Calculated properties

## reaction Al(CH3CH(CH2)CH3)(Me-amd)* → Al(Me-amd)* + CH3CH(CH2)CH3* on Al-terminated θ-CuAl2(001), Me-amd: N,N'-dimethylacetamidinate
rev-vdW-DF2 results
transition-state Al–C bond length for the bond being broken: 2.49 angstrom
abs(ν_imag) at the TS, rigid slab: 47 1/cm
net atomic Bader charges summed over the adsorbate in the transition state: -1.70 e
change in forward activation energy on including zero-point energy: -0.03 eV